First-principles data

barium titanium oxide (Ba3TiO5) (space group #38); r²SCAN; total (electronic + ionic) dielectric constant: 62.6
yttrium silver oxide (YAgO2) (space group #166); r2SCANh; total (electronic + ionic) dielectric constant: 9.5